Calculated properties

Pd5Pt4Ge4 (I4/m); PET-OMat-S (machine-learned potential) (remark: without LO-TO splitting); highest zone-center phonon 217 cm⁻¹
Au3Y2La3 (Immm); PET-OMAD-S (machine-learned potential) (remark: without LO-TO splitting); highest zone-center phonon 163 cm⁻¹
ordered Hf0.6Zr0.4SSe (Cm); PET-OMAD-S+D3(BJ) (machine-learned potential) (remark: without LO-TO splitting); highest zone-center phonon 322 cm⁻¹
Ga2La5 (Ibam); MACE-MPA-0 (machine-learned potential) (remark: without LO-TO splitting); highest zone-center phonon 124 cm⁻¹
Au3Y2Ca (P4/mmm); GGA-PBEsol (remark: without LO-TO splitting); highest zone-center phonon 187 cm⁻¹
Cu4Co (R-3m); PET-OMat-S (machine-learned potential) (remark: without LO-TO splitting); highest zone-center phonon 257 cm⁻¹
BiCoZr3 (P21/m); GGA-PBEsol (remark: without LO-TO splitting); highest zone-center phonon 294 cm⁻¹
Cu2Ba2O3 (C2/m); SG4 (remark: without LO-TO splitting); highest zone-center phonon 758 cm⁻¹
Ag2CaSiSe4 (I222); SevenNet-0 (machine-learned potential) (remark: without LO-TO splitting); highest zone-center phonon 370 cm⁻¹
ordered Sn0.6Ge0.4SSe (Cm); SevenNet-l3i5+D3(BJ) (machine-learned potential) (remark: without LO-TO splitting); highest zone-center phonon 317 cm⁻¹
PtRh2 (Pnma); PET-OMat-S (machine-learned potential) (remark: without LO-TO splitting); highest zone-center phonon 212 cm⁻¹
AlCu2IrSc4 (R-3m); GGA-PBEsol (remark: without LO-TO splitting); highest zone-center phonon 314 cm⁻¹
Ni3Co (Imm2); MEAM (force field) (remark: without LO-TO splitting); highest zone-center phonon 311 cm⁻¹
ZrSi2O6 (C2/c); GGA-PBEsol (remark: without LO-TO splitting); highest zone-center phonon 1081 cm⁻¹
PdFe4Hf5 (P4/mmm); PET-OMat-S (machine-learned potential) (remark: without LO-TO splitting); highest zone-center phonon 233 cm⁻¹
ordered Mg0.5Zn0.5Se0.75Te0.25 (Cm); GGA-PBEsol (remark: without LO-TO splitting); highest zone-center phonon 298 cm⁻¹
Al3PdRh2Hf3 (P-62m); PET-OMat-S (machine-learned potential) (remark: without LO-TO splitting); highest zone-center phonon 316 cm⁻¹
La3CSb (P63/mmc); GGA-PBEsol (remark: without LO-TO splitting); highest zone-center phonon 507 cm⁻¹
AlCu3Pt4 (C2/m); EAM (force field) (remark: doubtful: it relaxed to a cell whose proportions differ from the given one's by over 8%; without LO-TO splitting); highest zone-center phonon 294 cm⁻¹
Sn4GeSe10 (C2/m); rVV10 (remark: without LO-TO splitting); highest zone-center phonon 227 cm⁻¹
Nb3TiC2P2 (P3m1); MACE-MPA-0 (machine-learned potential) (remark: without LO-TO splitting); highest zone-center phonon 537 cm⁻¹
SnZnPdIr (I-4m2); SevenNet-0 (machine-learned potential) (remark: without LO-TO splitting); highest zone-center phonon 148 cm⁻¹
TiSiC2 (P3m1); GGA-PBEsol (remark: without LO-TO splitting); highest zone-center phonon 720 cm⁻¹
ordered In0.25Ga0.75Se (Cm); SevenNet-l3i5+D3(BJ) (machine-learned potential) (remark: without LO-TO splitting); highest zone-center phonon 272 cm⁻¹
MgSb2F8 (C2/m); PET-MAD-S 1.6+D3(BJ) (machine-learned potential) (remark: without LO-TO splitting); highest zone-center phonon 543 cm⁻¹
Y6CSe3S2 (C2/m); PET-MAD-S 1.6 (machine-learned potential) (remark: without LO-TO splitting); highest zone-center phonon 397 cm⁻¹
AgRuO4 (P-1); GGA-PBEsol (remark: without LO-TO splitting); highest zone-center phonon 809 cm⁻¹
ordered Mg0.5Cd0.5S0.75Te0.25 (R3m); MACE-MPA-0 (machine-learned potential) (remark: without LO-TO splitting); highest zone-center phonon 332 cm⁻¹
Pb2AlHf5 (I4/mcm); PET-MAD-S 1.6 (machine-learned potential) (remark: without LO-TO splitting); highest zone-center phonon 333 cm⁻¹
ordered Cd0.8Zn0.2S0.6Se0.4 (Cm); GGA-PBEsol (remark: without LO-TO splitting); highest zone-center phonon 302 cm⁻¹
AgAu2SrGe (Imm2); PET-OMAD-S (machine-learned potential) (remark: without LO-TO splitting); highest zone-center phonon 205 cm⁻¹
Ga4Co2Zr3 (C2/m); MACE-MPA-0 (machine-learned potential) (remark: without LO-TO splitting); highest zone-center phonon 279 cm⁻¹